| crystal | space group | case | functional | remark | result |
|---|---|---|---|---|---|
| gas-phase dissociation GeCl3(NHtBu)⁻ → GeCl3 + NHtBu⁻ | - | - | ωB97M-V//ωB97X-D3(BJ) | not checked against measurements | 0 K dissociation energy 4.02 eV |
| neutral Cl atom interacting with a neutral Fe atom in vacuum | - | pair energy minus the sum of the isolated-atom energies, lowest state found | scalar-relativistic r2SCAN | not checked against measurements | pair interaction energy at an interatomic distance of 1.8 Å -2.957 eV |
| OBr2⁻(g) → BrO(g) + Br⁻(g) | - | - | ωB97M-V//ωB97X-D3(BJ) | not checked against measurements | 0 K dissociation energy 0.46 eV |
| amorphous In2O3 | - | In atom (neighbours O at 2.04, 2.14 and 2.17 Å; nearest metal In at 3.27 Å; 1.9 Å from the defect) with the most spin in its sphere at an O vacancy (charge +1; the missing O was bonded to 4 In; nearest metals In at 1.9 Å, In at 2.2 Å, In at 2.2 Å, In at 2.7 Å and In at 4.0 Å) | HSE06 on r2SCAN geometries | a learned potential made the glass; it may ionize in a larger cell; this form is never the stable one in HSE06 | s-projected atomic spin population (PAW sphere) 0.133 electrons; spin-up minus spin-down p occupancy of the atom's PAW sphere 0.078 electrons; spin-up minus spin-down d occupation in the atom's PAW sphere 0.006 electrons |
| neutral Fe atom interacting with a neutral Pt atom in vacuum | - | unrestricted formalism, lowest electronic state obtained | scalar-relativistic r2SCAN | - | net number of unpaired electrons at 1.4 Å 4; net number of unpaired electrons at 1.5 Å 4; net number of unpaired electrons at 1.6 Å 4; net number of unpaired electrons at 1.8 Å 4; net number of unpaired electrons at 2 Å 4 |
| surface reaction Al(CH3CH(CH2)CH3)2(ads) + RhF6(ads) → Al(CH3CH(CH2)CH3)2F(ads) + RhF5(ads) on Al/Rh-terminated RhAl(110) | - | - | r2SCAN+rVV10//rev-vdW-DF2 | the same calculation in rev-vdW-DF2 missed its lab check; a lower minimum lies just before the saddle; further bonds break past the saddle; the top lies below the separated reactants or products | activation energy Ea (reference: reactants adsorbed separately) -1.28 eV |
| gas-phase reaction MoH2Cp2 + cyclo[OSiH2OSiH2OSiH2] → MoH(OSiH2OSiH2OSiH3)Cp2 | - | second reactant: a molecular model of a siloxane ring of three Si; surface modeled: silica | transition-state theory with Eckart tunneling on r2SCAN-D4//ωB97X-D3(BJ) | not checked against measurements; part of the path wasn't followed, so the barrier may be higher | common logarithm of the high-pressure limiting rate coefficient in cm³ molecule⁻¹ s⁻¹ at 100 °C -41.7; common logarithm of the high-pressure limiting rate coefficient in cm³ molecule⁻¹ s⁻¹ at 200 °C -36.1; common logarithm of the high-pressure limiting rate coefficient in cm³ molecule⁻¹ s⁻¹ at 300 °C -32.4; common logarithm of the high-pressure limiting rate coefficient in cm³ molecule⁻¹ s⁻¹ at 400 °C -29.7 |
| adlayer of iPr-amd on Ni(111) | - | 1.32 nm² cell, iPr-amd: N,N'-diisopropylacetamidinate | optB88-vdW//rev-vdW-DF2 | not checked against measurements | Ē_f per adsorbate (θ = 0.8 nm⁻², zero of energy: CH4(g), NH3(g), H2(g)) 5.18 eV; Ē_f per adsorbate (θ = 1.5 nm⁻², zero of energy: CH4(g), NH3(g), H2(g)) 5.16 eV; Ē_f per adsorbate (θ = 2.3 nm⁻², zero of energy: CH4(g), NH3(g), H2(g)) 5.99 eV |
| Hf0.5Zr0.5O2 (polar orthorhombic Pca2₁) doped with Sb on 12.5% of the cation sublattice and charge-balanced by vacancies on 3.12% of O sites | - | zero external stress, single Hf14Zr14Sb4O62 SQS cell, concerted ferroelectric switching via tetragonal geometry | LDA | the same calculation in r2SCAN+rVV10 missed its lab check; real films switch at far lower fields | theoretical intrinsic coercivity from the steepest slope of the polarization-reversal path, forward 12.6 MV/cm; intrinsic Ec from the steepest slope of the path (backward) 7.6 MV/cm |
| reaction of adsorbed SiH4 with adsorbed F to form adsorbed SiH3 and adsorbed HF on the Si-terminated (10-12) facet of TaSi2 | - | - | RPBE//rev-vdW-DF2 | the surface itself rearranges; the barrier may be far too high, as the path may not begin at the reactant's lowest pose | activation energy Ea (reference: reactants adsorbed separately) 1.81 eV |
| Ti_i in amorphous W2N | - | largest interstitial voids as initial sites, relaxed, arithmetic mean over sites | PBEsol on r2SCAN geometries | not checked against measurements; a learned potential made the glass; the glass settled further at some sites | insertion energy relative to bulk Ti -1.95 eV |
| β-Si3N4(0001) with surface densities of 6.0 nm⁻² for NH2 and 6.0 nm⁻² for NH | - | band of the antisymmetric N-H stretch of weakly hydrogen-bonded NH2 bonded to Si (2 modes per cell) at the reacting site after the step N-H* + Si(nPr)Cl3 → N-Si(nPr)Cl2* + HCl, lateral cell size 1.5 nm² | rev-vdW-DF2 | not checked against measurements; the product may have lower forms | integrated IR absorption intensity per cell, polarised along the surface normal 22 km/mol |
| the reaction MoOCl2* → MoCl2* + O* on Mo/Si-terminated tetragonal MoSi2(110) | - | - | RPBE//rev-vdW-DF2 | - | forward barrier Ea,fwd, referenced to the adsorbed reactant 0.67 eV |
| Al(CH3)2ClI adsorbed on Al/Sc-terminated Al3Sc(111) | - | - | optB88-vdW//rev-vdW-DF2 | the same calculation in rev-vdW-DF2 missed its lab check; some starts fell apart, so it may be short-lived | formation energy w.r.t. Al(s) + CH4(g) + HCl(g) + HI(g) + H2(g) -3.18 eV |
| In-Ga-Zn oxide (amorphous, 1:3:2 metal atomic ratio) | - | O atom (bonded to 2 Ga and 1 Zn; 3.10 Å from the defect) at an O vacancy (charge +2; the missing O was bonded to 1 In, 1 Ga and 2 Zn; nearest metals In at 2.4 Å, Zn at 2.5 Å, Zn at 2.8 Å, Ga at 3.0 Å and Ga at 3.3 Å) | r2SCAN | not checked against measurements; a learned potential made the glass; without the cell's charged background, about 0.2 eV higher per unit of positive charge; with the core hole its sign may differ | initial-state O 1s core-level binding energy shift relative to the O average in the defect-free film 0.38 eV; initial-state chemical shift of the O 1s XPS binding energy from the same atom's defect-free value -0.20 eV |
| Al2Y | Fd-3m | yttrium-on-aluminum-site plus aluminum monovacancy pair | PBEsol | the same calculation in r2SCAN missed its lab check on diffusion in compounds | E_f,eff (300 °C, stoichiometric composition) 2.85 eV |
| HF on the wurtzite ZnO(10-10) facet, hydroxylated with 3.0 terminal and 3.0 bridging OH per nm² and carrying 3.0 H2O per nm² | - | adsorbed as the whole molecule, 0.75 per square nanometre | rev-vdW-DF2//r2SCAN+rVV10 | not checked against measurements; at best metastable, as a reacted form is lower in r2SCAN+rVV10 | Ead (negative values indicate attraction to the surface) -0.79 eV |
| (101) surface of α-cristobalite SiO2 with 4.9 single Si-OH groups per nm² | - | reaction O-H* + Ru(EtCp)2 → O-Ru(EtCp)* + EtCpH (Ru(EtCp)2 = bis(ethylcyclopentadienyl)ruthenium) at a full inhibitor layer of (dimethylamino)trimethylsilane (bound by SiMe3(NMe2) + H* → SiC3H9* + C2H7N; 2.5 per nm²), 1.63 nm² supercell, gas pressure 10 Pa | transition-state theory on ωB97M-V//r2SCAN+rVV10 | not checked against measurements; a higher saddle may lie on the way; with estimated vibrations | Ea(from adsorbed state, 250 °C) in the Arrhenius rate law 3.89 eV; log10 of the forward rate constant from the adsorbed state (s⁻¹) at 250 °C -26.4; log10 of the rate constant of the reverse reaction in s⁻¹ at 250 °C 5.7; log10 of the probability of reaction per gas-surface collision at 250 °C -38.8 |
| wurtzite AlN | P63mc | Li on Al's site, charge -2, no free-carrier scattering, 1e20 defects/cm³ | PBEsol (partly with r2SCAN force constants) + T-matrix and Boltzmann transport | the same calculation in r2SCAN missed its lab check on dopants that give free carriers; the defect's scattering is probably a little low | average phonon-defect scattering rate at 2 THz due to force-constant changes only 0.33 ns⁻¹; average phonon-defect scattering rate at 3 THz due to force-constant changes only 1.8 ns⁻¹; average phonon-defect scattering rate at 4 THz due to force-constant changes only 6.7 ns⁻¹; average phonon-defect scattering rate at 6 THz due to force-constant changes only 130 ns⁻¹; average phonon-defect scattering rate at 8 THz due to force-constant changes only 130 ns⁻¹; average phonon-defect scattering rate at 12 THz due to force-constant changes only 160 ns⁻¹ |
| bare Pt(111) slab | - | inhibitor layer of acetic acid (bound by AcOH → C2H3O2* + ½ H2), lateral cell area: 1.67 nm² | r2SCAN+rVV10 | this method missed its lab check on layers' densities and losses | saturated surface coverage, with filling stopped when sites run out or the energy gain per further molecule is more than 0.5 eV below that of the first 7.2 molecules per nm² |
| gaseous ZnCl2(PH3) | - | name: dichloro(phosphine)zinc | binary-encounter-Bethe (BEB) theory on Hartree-Fock orbitals with an ωB97M-V threshold | not checked against measurements | σ_max (total electron-impact ionization) 13.4 Å²; incident electron energy at maximum ionization cross section 70 eV |
| ZrO2 (polar orthorhombic Pca2₁) doped with La on 12.5% of the cation sublattice and charge-balanced by vacancies on 3.12% of O sites | - | fully relaxed Zr28La4O62 supercell, one special quasi-random structure | LDA | not checked against measurements; the polar phase is strongly distorted | mean electronic dielectric constant 5.38 |
| δ-Pd2Al3 | - | - | r2SCAN + spin-orbit coupling | not checked against measurements | ballistic-limit conductance per cross-sectional area, current crossing the (0001) plane 0.423 ×10¹⁵ S/m²; ballistic-limit conductance per cross-sectional area, current crossing the (10-10) plane 0.548 ×10¹⁵ S/m²; ballistic-limit conductance per cross-sectional area, current crossing the (11-20) plane 0.541 ×10¹⁵ S/m²; ballistic-limit conductance per cross-sectional area, current crossing the (10-11) plane 0.517 ×10¹⁵ S/m²; mean ballistic G/A, averaged over all planes 0.510 ×10¹⁵ S/m² |
| gas-phase reaction [Y(OMe)3]2 → 2 Y(OMe)3 | - | - | CCSD(T)//PBE0-D3(BJ) | not checked against measurements | ΔH_diss(298 K) 264.8 kJ mol⁻¹ |